{"formula": "α-quartz silica", "sg": "P3₂21", "case": "Sb at the Si position (Sb_Si), charge 0, spin 1/2, about C1 symmetry, nucleus: O with 2 Si at 1.62 to 1.63 Å, 3.32 Å from the atom with the most spin", "xc": "HSE", "¹⁷O A_iso [MHz]": -10.7, "¹⁷O dipolar hyperfine coupling T (A∥ = a_iso + 2T) [MHz]": -1.48, "¹⁷O CQ [MHz]": -5.32, "electric field gradient asymmetry parameter": 0.35, "site spin magnetisation (Voronoi-cell integration) [electrons]": 0.021, "s-projected spin magnetization within the atom's PAW sphere [electrons]": 0.001}
{"formula": "monoclinic hafnium oxide", "sg": "P2₁/c", "case": "C at the O position (C_O), charge -1, spin 1/2, on the O site with 4 Hf at a mean 2.20 Å, about C1 symmetry, nucleus: O with 4 Hf at 2.12 to 2.29 Å, 2.68 Å from the atom with the most spin", "xc": "PBEsol on HSE06 geometries", "remark": "this charge is never the stable one", "¹⁷O A_iso [MHz]": -16.3, "¹⁷O dipolar hyperfine coupling T (A∥ = a_iso + 2T) [MHz]": -6.22, "¹⁷O CQ [MHz]": -0.78, "site spin magnetisation (Voronoi-cell integration) [electrons]": 0.042}